{"compound": "InGa4P3As2", "space_group": "I-4m2", "system": "Se substituting for As, 1 in 6", "method": "DFT (r2SCAN)", "lattice constant a [Å]": 3.981, "cell length c [Å]": 28.32, "⟨d_NN⟩ (dopant site, 4-fold coordination) [Å]": 2.617, "ΔV/V (per-atom volumes) [%]": 0.871}
{"compound": "copper indium ditelluride", "space_group": "I-42d, #122", "system": "Ag substitutional on Cu, substituted fraction x = 1/8", "method": "DFT (r2SCAN)", "lattice constant a [Å]": 6.266, "cell length c [Å]": 12.54, "⟨d_NN⟩ (dopant site, 4-fold coordination) [Å]": 2.762, "ΔV/V (per-atom volumes) [%]": 1.482}
{"compound": "rock-salt tin(II) selenide", "space_group": "Fm-3m, #225", "system": "As substitutional on Se, substituted fraction x = 1/16", "method": "DFT (r2SCAN)", "lattice constant a [Å]": 6.000, "⟨d_NN⟩ (dopant site, 6-fold coordination) [Å]": 2.917, "ΔV/V (per-atom volumes) [%]": -1.089}
{"compound": "GdRu4Sn6", "space_group": "I-42m, #121", "system": "Sb substitutional on Sn (site 1 of 2), x_Sb = 8.33%", "method": "DFT (PBEsol)", "lattice constant a [Å]": 6.818, "cell length c [Å]": 9.784, "⟨d_NN⟩ (dopant site, 4-fold coordination) [Å]": 2.608, "ΔV/V (per-atom volumes) [%]": -0.142}
{"compound": "Li2PbF6", "space_group": "R3", "system": "Mg substituting for Li (site 1 of 2), 1 in 8", "method": "DFT (r2SCAN)", "lattice constant a [Å]": 5.314, "cell length c [Å]": 13.86, "⟨d_NN⟩ (dopant site, 6-fold coordination) [Å]": 1.991, "ΔV/V (per-atom volumes) [%]": 1.727}
{"compound": "Cr3VW2", "space_group": "P4/mmm, #123", "method": "DFT (r2SCAN)", "lattice constant a [Å]": 2.982, "cell length c [Å]": 8.899, "ρ [g/cm3]": 12.05, "mean nearest-neighbour distance [Å]": 2.571, "minimum nearest-neighbour distance [Å]": 2.553}
{"compound": "CaCuO2", "space_group": "P4/mmm, #123", "system": "Mg substitutional on Cu, x_Mg = 25%", "method": "DFT (r2SCAN)", "lattice constant a [Å]": 3.864, "cell length c [Å]": 3.155, "⟨d_NN⟩ (dopant site, 4-fold coordination) [Å]": 1.966, "ΔV/V (per-atom volumes) [%]": 1.300}
{"compound": "As2Ca2Sr", "space_group": "P-3m1, #164", "system": "Mg substitutional on Ca, substituted fraction x = 1/12", "method": "DFT (r2SCAN)", "lattice constant a [Å]": 4.780, "cell length c [Å]": 7.625, "⟨d_NN⟩ (dopant site, 4-fold coordination) [Å]": 2.809, "ΔV/V (per-atom volumes) [%]": -1.395}
{"compound": "Pt6AgIn", "space_group": "P4/mmm", "system": "Ni substituting for Ag, 1 in 4", "method": "DFT (r2SCAN)", "lattice constant a [Å]": 3.981, "cell length c [Å]": 7.938, "⟨d_NN⟩ (dopant site, 12-fold coordination) [Å]": 2.754, "ΔV/V (per-atom volumes) [%]": -1.127}
{"compound": "P3Pd4Sr2Zn", "space_group": "P-4m2, #115", "method": "DFT (r2SCAN)", "lattice constant a [Å]": 4.300, "cell length c [Å]": 9.862}
{"compound": "Al3As2B3P4", "space_group": "Cm, #8", "system": "Ni substitutional on Al (site 1 of 3), substituted fraction x = 1/6", "method": "DFT (r2SCAN)", "lattice constant a [Å]": 19.07, "lattice constant b [Å]": 3.484, "cell length c [Å]": 6.135, "⟨d_NN⟩ (dopant site, 4-fold coordination) [Å]": 2.243, "ΔV/V (per-atom volumes) [%]": -3.409}
{"compound": "Co3Cu3Ni", "space_group": "R3m, #160", "system": "Mn substitutional on Co (site 3 of 3), x_Mn = 8.33%", "method": "DFT (PBEsol)", "lattice constant a [Å]": 2.464, "cell length c [Å]": 43.20, "⟨d_NN⟩ (dopant site, 12-fold coordination) [Å]": 2.498, "ΔV/V (per-atom volumes) [%]": 0.293}